compound  space group  system  functional  remark  result
pair of neutral Ti and Co atoms in vacuum  -  lowest state found, E(AB) − E(A) − E(B)  scalar-relativistic PBE0  not checked against measurements  energy relative to the separated atoms at R = 1.1 Å 29.30 eV; energy relative to the separated atoms at R = 1.2 Å 15.38 eV; energy relative to the separated atoms at R = 1.3 Å 7.258 eV; energy relative to the separated atoms at R = 1.4 Å 2.771 eV; energy relative to the separated atoms at R = 1.5 Å 0.478 eV; energy relative to the separated atoms at R = 1.6 Å -0.566 eV
Al2Y  Fd-3m  substitutional Y on the Al sublattice paired with a single Al vacancy  GGA-PBEsol  the same calculation in r2SCAN missed its lab check on diffusion in compounds  effective defect formation energy in the stoichiometric compound at 300 °C 2.85 eV
aqueous Si–O bond cleavage in the low-k SiCOH model cluster Si(CH3)(OH)2–OSiH3 by H2O with the assistance of ethylenediamine  -  1 M etchant, 3 more waters treated explicitly, associative channel  ωB97M-V/C-PCM//B3LYP-D4  this method missed its lab check  Gibbs free energy of the reactant complex relative to the separated reactants at 25 °C 4.4 kJ/mol; ΔG‡(TS1) relative to separated reactants (Si–O formation + 2 H transfers, 25 °C) 54.7 kJ/mol; ΔGIM relative to the sum of the isolated reactants (adduct intermediate, T = 25 °C) 46.5 kJ/mol; Gibbs free energy of TS2 (Si–O bond cleavage) relative to the separated reactants at 25 °C 61.2 kJ/mol; relative free energy of the product complex (PC) at 25 °C, with the sum of the isolated reactants set to zero 12.0 kJ/mol
Mo65Al35 (amorphous)  -  melt-and-quench structure, atoms held fixed  PBEsol + Kubo-Greenwood  the same calculation in r2SCAN missed its lab check on glasses; a learned potential made the glass  ρ0 153 μΩ·cm
the gas-phase dissociative ionization e⁻ + HfCpMe3 → HfMe3⁺ + Cp + 2 e⁻  -  -  r²SCAN-D4//ωB97X-D3(BJ)  not checked against measurements  thermodynamic energy threshold E_thr at 0 K 10.67 eV
amorphous InGaZnO4 (a-InGaZnO4)  -  Zn atom (neighbours O at 1.95, 1.95, 1.98 and 2.02 Å; nearest metal In at 2.97 Å; 3.88 Å from the defect) at interstitial H (charge +1; as a hydroxyl; nearest metals Zn at 2.3 Å, Zn at 2.6 Å, Zn at 2.6 Å, Zn at 2.7 Å and Ga at 2.8 Å)  HSE06 on r²SCAN geometries  such values missed their lab check; a learned potential made the glass; the sign means little, as η is near 1  C_Q(⁶⁷Zn) 16.4 MHz; asymmetry ηQ of the quadrupole coupling tensor 0.97
HI* → H* + I* on Al-terminated Al3Ta(110)  -  -  harmonic transition-state theory on r²SCAN+rVV10//rev-vdW-DF2  the same calculation in rev-vdW-DF2 missed its lab check on barriers; no saddle, as the path falls straight to the products  log10(k1/s⁻¹), forward step, T = 200 °C 13.0; log10(k1/s⁻¹), forward step, T = 300 °C 13.1; log10(k1/s⁻¹), forward step, T = 400 °C 13.1; log10 of the reverse rate coefficient in s⁻¹ per surface site at 300 °C, for unit coverages of the reacting species 1.0; reactive sticking coefficient at 300 °C (log10) 0.0
gas-phase reaction AlMe2(GeH3) → AlMe2 + GeH3  -  -  ωB97M-V//PBE0-D3(BJ)  not checked against measurements  BDE_298 292.3 kJ/mol; Gibbs free energy of reaction at 298 K and 1 bar 254 kJ/mol; Gibbs free energy of reaction at 500 K and 1 bar 226 kJ/mol; Gibbs free energy of reaction at 700 K and 1 bar 199 kJ/mol